{"formula": "•As≡Ga2Al dangling bond with an added F, near the Al2O3/GaAs(001) interface with As termination", "case": "within GaAs at 1.0 Å from interface 2, formed by Al2O3 and the lower GaAs(001) surface terminated by arsenic", "xc": "r2SCAN", "remark": "one site in one model; one charge is only metastable; a lower structure may be missing; the passivant also bonds to other atoms; the passivant doesn't stay bonded at the defect; includes a wider rearrangement of the stack; the defect moves or rebonds away from this site; the same calculation in HSE06 missed its lab check", "(0/-1) charge transition level above the VBM of GaAs [eV]": -0.23}